Computed values

InTiTaO6 (space group P21/c, #14) was studied in r2SCAN, of the electrons alone, at long wavelengths, where its refractive index (RI) equals 2.242 and its optical birefringence equals 0.099.

CsNbWO6 (space group Cc) was studied in r2SCAN, of the electrons alone, at long wavelengths, where its refractive index (RI) equals 2.157 and its optical birefringence equals 0.070.

Within r2SCAN, of the electrons alone, at long wavelengths, K2PbF6 (space group P31c) is found to have a refractive index (RI) of 1.469 and an optical birefringence of 0.027.

Within r2SCAN, of the electrons alone, Al2S3 (aluminum sulfide) (space group R-3c, #167) is found to have a refractive index (RI) of 2.537 and an optical birefringence of 0.041.

LiBF4 (lithium tetrafluoroborate) (space group P3121, #152) was studied in r2SCAN, of the electrons alone, at long wavelengths, where its refractive index (RI) equals 1.297 and its optical birefringence equals 0.003.

Within r2SCAN, of the electrons alone, at long wavelengths, SrBiO3 (space group R3, #146) is found to have a refractive index (RI) of 2.656 and an optical birefringence of 0.059.

Within r2SCAN, of the electrons alone, at long wavelengths, SrGa2Sb2O7 (space group R32, #155) is found to have a refractive index (RI) of 1.854 and an optical birefringence of 0.149.

Within r2SCAN, of the electrons alone, at long wavelengths, ScGaO3 (space group R3m) is found to have a refractive index (RI) of 2.035 and an optical birefringence of 0.060.

Within r2SCAN, of the electrons alone, at long wavelengths, CsTlF4 (space group Amm2, #38) is found to have a refractive index (RI) of 1.520 and an optical birefringence of 0.029.

Within r2SCAN, of the electrons alone, at long wavelengths, Ti3O4F4 (space group Cmmm, #65) is found to have a refractive index (RI) of 2.114 and an optical birefringence of 0.681.

cubic K2SiF6 (space group Fm-3m) was studied in r2SCAN, of the electrons alone, at long wavelengths, where its refractive index (RI) equals 1.365 and its optical birefringence equals 0.000. Experiment gives K2SiF6 (Fm-3m) a refractive index of 1.34 (hieratite, at 589 nm).

Within r2SCAN, of the electrons alone, RbScSe2 (space group R-3m, #166) is found to have a refractive index (RI) of 2.404 and an optical birefringence of 0.387.

Within r2SCAN, of the electrons alone, KAuS (space group Cmcm, #63) is found to have a refractive index (RI) of 2.084 and an optical birefringence of 0.525.

Pb2ZnTeO6 (space group Fm-3m, #225) was studied in r2SCAN, of the electrons alone, at long wavelengths, where its refractive index (RI) equals 2.350 and its optical birefringence equals 0.000.

wurtz-stannite Li2CdSiS4 was studied in r2SCAN, of the electrons alone, at long wavelengths, where its refractive index (RI) equals 2.086 and its optical birefringence equals 0.132.

NaInS2 (space group R-3m, #166) was studied in r2SCAN, of the electrons alone, at long wavelengths, where its refractive index (RI) equals 2.311 and its optical birefringence equals 0.323.